Crystal, Symmetry, System, Theory, Remark, Result, expt.
BaVI4, "P2/m, monoclinic", all spins aligned parallel, rev-vdW-DF2, -, net spin moment 0.50 μB per atom, -
full-Heusler TiFe2Si, -, -, HSE06, -, volume 11.1 Å3/atom, -
Ni2Pd4Au3In3, "P3m1, trigonal", -, PBEsol, -, N(E) within ~0.4 eV of E_F 0.582 states/eV per atom, -
Cd2SSe, "P3m1, trigonal", shear strain of +1.12% between the [11-20] and [1-100] directions, mBJ, -, calculated energy gap 2.06 eV, -
AlN (aluminium nitride), "F-43m, cubic", -, HSE06, -, calculated energy gap 4.58 eV, band gap = 5.34 eV (zincblende)
Co3PtNi2, "P3m1, trigonal", -, HISS, -, net spin moment 1.25 μB per atom, -
Ba2GdSbO6, Fm-3m, -, HSE06, -, net spin moment 0.70 μB per atom, -
C8H6S2, "P21/c, monoclinic", shear strain of +1.2% between the [001] and [010] directions, r2SCAN+D3(BJ), -, softest optical mode frequency at q = 0 (negative if unstable) 35.97 cm-1, -
IrSeBr, "Pmmn, orthorhombic", at 1 GPa, rVV10, -, volume 23.4 Å3/atom, -
Hg3SeTe2, "I-4m2, tetragonal", -, MS2, -, volume 32.6 Å3/atom, -
Ca2UP2O10, "C2/m, monoclinic", -, HSE06, -, calculated energy gap 4.13 eV, -
BaAg2C2O6, "P-3, trigonal", -, r²SCAN, -, average electron effective mass 0.66 m_0, -
AgBr3, R-3m, -, PBEsol, -, volume 30.1 Å3/atom, -
HAlSeO5, "C2/c, monoclinic", in the unit cell of HAlSO5, r²SCAN, doubtful, hole conductivity effective mass (directional harmonic mean) 2.892 m_0, -
CsCl-type TiAu, -, at 7.5 GPa, LDA (VWN), -, calculated energy gap 0.00 eV, -
PbGe4S3Te2, I4mm, -, r2SCANh, -, calculated energy gap 0.36 eV, -